Calculated properties

With HSE, we obtain for the cadmium mercury beryllium selenide Cd₂HgBe₂Se₅ in R3m, No. 160 (on the lattice of Cd2HgBe2S5) a mean distance to the nearest neighbour of 2.291 Å and a mean distance from the Se site to its first shell of neighbours of 2.347 Å.

With GGA-PBEsol, we obtain for the potassium lithium arsenide K₂LiAs in R3m, No. 160 (on the lattice of K2LiSb) a mean distance to the nearest neighbour of 3.208 Å and a mean distance from the As site to its 3 nearest neighbours of 2.987 Å.

With r²SCAN, we obtain for the cadmium mercury zinc selenide CdHgZn₃Se₅ in R3m, No. 160 (on the lattice of CdHgZn3S5) a mean distance to the nearest neighbour of 2.382 Å and a mean distance from the Se site to its 4 nearest neighbours of 2.428 Å.

Calculations on MgLuNO in P4/mmm, No. 123 (on the lattice of MgScNO) with HSE yield a mean distance to the nearest neighbour of 2.180 Å and a mean distance from the Lu site to its 6 nearest neighbours of 2.193 Å.

Calculations on ZrCuAl in P-6m2 with r²SCAN (remark: doubtful: two programs disagree under PBEsol) yield a mean distance to the nearest neighbour of 2.586 Å and a lattice constant c of 6.581 Å.

Calculations on the zinc selenide ZnSe (+2% biaxial strain in the (110) plane, other dimensions held) with r²SCAN yield a mean distance to the nearest neighbour of 2.480 Å, a shortest distance from Se to its first shell of neighbours of 2.480 Å and a longest distance from Se to its first shell of neighbours of 2.492 Å.

With r²SCAN, we obtain for InTe-II (+3% shear strain between [001] and [110]) a mean distance to the nearest neighbour of 3.115 Å, a shortest distance from Te to its first shell of neighbours of 3.115 Å and a longest distance from Te to its first shell of neighbours of 3.115 Å.

Calculations on Ca₃PI₃ in Pm, No. 6 (on the lattice of Cd3PI3) with r²SCAN yield a mean distance to the nearest neighbour of 2.875 Å and a mean distance from the Ca site to its first shell of neighbours of 2.695 Å.